{"compound": "Mn in the symmetric tilt Σ3(111)/[11̄0] GB of fcc Rh", "system": "A = 0.75 nm² per solute", "method": "RPBE", "remark": "only its sign in r2SCAN was checked against measurements", "solute-induced change in the work of separation per solute atom in the Rice-Wang model, lowest-energy site on either fracture surface (negative = embrittling) [eV]": -0.01}
{"compound": "an extra F atom in amorphous TaN", "system": "in one cell, at the most stable site, with nearby atoms Ta 2.16, Ta 2.25, Ta 2.39, N 2.44, N 2.47 Å away, without zero-point energy", "method": "RPBE on rescaled r2SCAN geometries", "remark": "not checked against measurements; a learned potential made the glass", "solution energy per atom at the most stable site relative to F₂ gas [eV]": -2.90}
{"compound": "intermediate in the gas-phase exchange of ligands between MoF₆ and AlCl₃ to give MoClF₅ and AlCl₂F", "system": "total spin 0, having both the existing and the new bonds", "method": "ωB97X-D3(BJ)", "r(Al–F) for the bond made in the reaction [Å]": 1.77, "Mayer bond index of the Al-F bond that the reaction creates": 0.64}
{"compound": "Mo", "space_group": "Im-3m", "system": "Pt on Mo's site at the coherent twin boundary on (112)", "method": "RPBE on r2SCAN geometries", "remark": "not checked against measurements", "segregation energy at the site closest to the fault plane (negative = bound) [eV]": -0.547, "minimum segregation energy among sites near the fault, negative if attractive [eV]": -0.587}
{"compound": "bromellite (BeO)", "system": "Ruᵢ defect", "method": "HSE06", "nearest-neighbour distance dNN of Ru (neighbour: Be), charge -2 [Å]": 1.88, "nearest-neighbour distance dNN of Ru (neighbour: Be), charge -4 [Å]": 1.90}
{"compound": "CH₃CH(CH₃)OH* on Cu(111)", "method": "detailed balance with unit sticking on r2SCAN+rVV10//rev-vdW-DF2", "remark": "the same calculation in rev-vdW-DF2 missed its lab check on binding energies", "base-10 logarithm of the desorption rate constant in s⁻¹ at 200 °C": 9.0, "base-10 logarithm of the desorption rate constant in s⁻¹ at 300 °C": 10.2, "base-10 logarithm of the desorption rate constant in s⁻¹ at 400 °C": 11.0}
{"compound": "bare Cu(111) versus methylated amorphous SiO₂ (a model of SiOCH), with 2.8 Si-CH₃ and 1.4 OH per nm²", "system": "initial uptake of bis(cyclopentadienyl)ruthenium after the inhibitor butylphosphonic acid (100 Pa; a layer with a one-molecule gap in each cell wherever it stays, which leaves SiOCH with none), under 10 Pa of precursor", "method": "transition-state theory on rev-vdW-DF2//r2SCAN+rVV10 (no better than guessing on published processes)", "remark": "this method missed its lab check on sticking probabilities; first steps on ideal surfaces, not a film's selectivity; one patch of a glass that a learned potential made; the slab may have a lower form; this approach missed its lab check on selectivity; uptake on Cu(111) is rough; uptake on SiOCH may be too low", "log10(R_Cu(111)/R_SiOCH) for uptake at 250 °C": -16.0, "log10(R_Cu(111)/R_SiOCH) for uptake at 350 °C": -13.5}
{"compound": "(101)-oriented alpha-cristobalite SiO₂ with 4.9 Q3 Si-OH surface sites per nm²", "system": "band of the antisymmetric C-H stretch of CH3 bonded to Si (2 modes per cell) at the reacting site after the step O-H* + SiMe2(NMe2)2 → O-SiMe(NMe2)2* + CH4, in-plane cell area of 1.6 nm²", "method": "rev-vdW-DF2", "remark": "not checked against measurements; the product may have lower forms", "out-of-plane IR intensity per cell [km/mol]": 4.8}
{"compound": "gaseous Mo(CH3)I3", "method": "ωB97M-V//ωB97X-D3(BJ)", "remark": "the singlet is spin-contaminated, so the true gap may be twice this", "singlet–triplet gap (ES − ET) [kJ/mol]": 36.2}
{"compound": "hexagonal ReB₂", "space_group": "P6₃/mmc, no. 194", "system": "J ⟂ [1̄21̄0] within the (101̄1) surface plane, single crystal, Fuchs-Sondheimer-type diffuse surfaces with p = 0", "method": "r2SCAN + a Boltzmann size-effect model", "remark": "not checked against measurements; its bulk resistivity comes from a calculation that missed its lab check", "295 K resistivity of a 5 nm-thick film [μΩ cm]": 10.6, "295 K resistivity of a 10 nm-thick film [μΩ cm]": 7.35, "295 K resistivity of a 20 nm-thick film [μΩ cm]": 5.57}
{"compound": "O interstitial in amorphous In-Ga-Zn-O (In:Ga:Zn = 2:1:3)", "system": "at a site where it rests at charge 0 as a peroxide ion, with O bonded to In at 2.15 Å, In at 2.27 Å, and O bonded to Zn at 1.93 Å, Zn at 2.07 Å", "method": "r²SCAN", "remark": "a learned potential made the glass; not checked against measurements, and a related check on crystals missed; the RPA puts such levels lower in energy; one site in one model", "transition level ε(2-/0) measured down from the CBM [eV]": 0.48}
{"compound": "atomic H adsorbed on Si-terminated tetragonal MoSi2(112) precovered with 1.6 N(CH3)2 per nm²", "system": "1.24 nm² cell", "method": "rev-vdW-DF2", "remark": "this method missed its lab check on clean surfaces", "reaction energy of formation from gaseous H₂ [eV]": -0.45, "adsorption energy difference from the bare surface (positive if weaker) [eV]": 0.07}